Calculations on a C atom (in C7H10HfN; bonded to 3 H and N) of the adsorbed product of the step O-Hf(C5H5)(NMe2)2* → O-Hf(C5H5)(NMeCH2)* + HNMe2 (earlier: HfCp(NMe2)3 binds at O-H and loses NMe2 as HNMe2) on α-cristobalite SiO2(101) surface with 4.9 single silanol groups per nm² (adsorbate coverage of 0.61 per nm²) with PBEsol ΔSCF on r²SCAN+rVV10 geometries (remark: not checked against measurements; the product may have lower forms) yield a BE(C 1s) − BE(C 1s of C bound to 3 H and one N in gas-phase HfCp(NMe2)3) of -0.36 eV. With PBEsol ΔSCF on r²SCAN+rVV10 geometries, we obtain for a C atom (in CH3Zn; bonded to 3 H and Zn) of reacted ZnMe2 (split into CH3Zn (on O) and CH3 (on In)) on bare a-InGaZnO4 (adsorbate coverage of 0.86 per nm²) (remark: not checked against measurements; one small patch, and a learned potential made the glass; other products may be lower) a core-level C 1s binding-energy shift (relative to C bonded to 3 H and Zn in gaseous ZnMe2) of -0.80 eV. Calculations on a C atom (in C12H10Mo; bonded to H, 2 C and Mo, and to Ru of the surface) of reacted Mo(C6H6)2 (split into C12H10Mo (on Ru) and 2 × H (on Ru)) on bare Ru(0001) (coverage 0.99 per nm²) with r²SCAN ΔSCF on r²SCAN+rVV10 geometries (remark: not checked against measurements; other products may be lower) yield a core-level C 1s binding-energy shift (relative to C bonded to H, 2 C and Mo in gaseous Mo(C6H6)2, after adding the adsorbate-free surface's work function) of -0.78 eV, an initial-state part of the C 1s shift (relative to C bonded to H, 2 C and Mo in gaseous Mo(C6H6)2, after adding the adsorbate-free surface's work function) of 1.78 eV and a final-state (screening) part of the C 1s shift (relative to C bonded to H, 2 C and Mo in gaseous Mo(C6H6)2, after adding the adsorbate-free surface's work function) of -2.56 eV. With PBEsol ΔSCF on r²SCAN+rVV10 geometries, we obtain for a C atom (in C2H6Al; bonded to 3 H and Al, and to Al of the surface) of reacted AlMe2Cl (split into C2H6Al (on Al and F) and Cl (on Al)) on F-covered AlN(0001) (3 F per 4 topmost Al) (adsorbate coverage of 1.00 per nm²) (remark: not checked against measurements; the slab has an unscreened polarization field; other products may be lower) a ΔBE(C 1s) vs. C bonded to 3 H and Al in AlMe2Cl(g) of 0.46 eV. Calculations on a C atom (bonded to H and 2 C, and to 3 Mo of the surface; one of 2 alike) of intact adsorbed (benzene)(1,3-cyclohexadiene)ruthenium on clean (110) surface of molybdenum (adsorbate coverage of 0.89 per nm²) with RPBE ΔSCF on r²SCAN+rVV10 geometries (remark: not checked against measurements; partly dissociated, with a bond stretched by over 18%) yield a core-level C 1s binding-energy shift (relative to C bonded to H, 2 C and Ru in gaseous Ru(C6H6)(chd), 1.41, 1.42 and 2.24 Å from its heavy neighbours, after adding the adsorbate-free surface's work function) of -1.27 eV. With r²SCAN ΔSCF on r²SCAN+rVV10 geometries, we obtain for a C atom (in C4H10Ga; bonded to 2 H, C and Ga, and to W of the surface) of reacted GaEt3 (split into C4H10Ga (on W) and C2H5 (on W)) on clean (110) surface of tungsten (adsorbate coverage of 0.88 per nm²) (remark: not checked against measurements; other products may be lower) a core-level C 1s binding-energy shift (relative to C bonded to 2 H, C and Ga in gaseous GaEt3, after adding the adsorbate-free surface's work function) of -0.96 eV, an initial-state part of the C 1s shift (relative to C bonded to 2 H, C and Ga in gaseous GaEt3, after adding the adsorbate-free surface's work function) of 1.77 eV and a final-state (screening) part of the C 1s shift (relative to C bonded to 2 H, C and Ga in gaseous GaEt3, after adding the adsorbate-free surface's work function) of -2.73 eV. Calculations on a C atom (bonded to 3 H and In; one of 3 alike) of intact adsorbed InMe3 on amorphous HfO2 bearing 6.7 OH groups per square nanometer (adsorbate coverage of 0.84 per nm²) with PBEsol ΔSCF on r²SCAN+rVV10 geometries (remark: not checked against measurements; one small patch, and a learned potential made the glass) yield a C 1s CLS (ref.: C bonded to 3 H and In in InMe3 gas) of -2.12 eV. With PBEsol ΔSCF on r²SCAN+rVV10 geometries, we obtain for a C atom (bonded to 2 N, and to Si of the surface) of intact adsorbed 1,3-dimethylimidazol-2-ylidene on (2×1)-reconstructed Si0.5Ge0.5(100) with each dimer atom capped by a single H (adsorbate coverage of 0.82 per nm²) (remark: not checked against measurements; one random arrangement of the alloy; at best metastable, as a reacted form is lower; a bond of the surface opens; less sure, as electrons probably drifted into a level that the hole pulls down) a core-level C 1s binding-energy shift (relative to C bonded to 2 N in gaseous IMe) of 1.54 eV. With r²SCAN ΔSCF on r²SCAN+rVV10 geometries, we obtain for a C atom (bonded to 3 H and C) of intact adsorbed acetylacetone (enol) on clean RuAl(110) (adsorbate coverage of 1.00 per nm²) (remark: not checked against measurements) a core-level C 1s binding-energy shift (relative to C bonded to 3 H and C in gaseous Hacac, 1.49 Å from its heavy neighbour, after adding the adsorbate-free surface's work function) of -1.61 eV, an initial-state part of the C 1s shift (relative to C bonded to 3 H and C in gaseous Hacac, 1.49 Å from its heavy neighbour, after adding the adsorbate-free surface's work function) of 1.05 eV and a final-state (screening) part of the C 1s shift (relative to C bonded to 3 H and C in gaseous Hacac, 1.49 Å from its heavy neighbour, after adding the adsorbate-free surface's work function) of -2.66 eV. With HSE06 ΔSCF on r²SCAN geometries, we obtain for substitutional C on the O site adjacent to substitutional C on the O site in β-gallia (space group C2/m) (charge +2, on the O site with 3 Ga at 1.84 to 1.94 Å, atom: C with 1 C at 1.25 Å and 3 Ga at 2.01 to 2.31 Å, part of the defect) (remark: such values missed their lab check) a C 1s XPS chemical shift vs. interstitial C (q = +4) of -7.93 eV. Calculations on an added C atom (bonded to 4 Si at 1.80 to 1.93 Å; 5.9 Å into the 4H-SiC from the interface at the C face (000-1) of 4H-SiC) at interstitial C (charge -2; 5.9 Å into the 4H-SiC from the interface at the C face (000-1) of 4H-SiC) in a stack of SiO2/4H-SiC stack with (0001) and (000-1) interfaces with HSE06 ΔSCF (remark: atoms' shifts narrowly missed their lab check; one small model of the interface; includes a wider rearrangement of the stack; atoms move off their sites) yield a C 1s XPS peak shift toward higher binding energy relative to the mean line inside defect-free 4H-SiC of -1.52 eV. With RPBE ΔSCF on r²SCAN+rVV10 geometries, we obtain for a C atom (bonded to 3 H and C) of intact adsorbed acetic acid on clean NiAl(110) (adsorbate coverage of 1.08 per nm²) (remark: not checked against measurements; at best metastable, as a reacted form is lower; the hole is probably overscreened in this small cell; a charge-transfer final state, so the main line may lie higher) a C 1s CLS (reference: C bonded to 3 H and C in AcOH gas, adsorbate-free surface WF added) of -0.52 eV.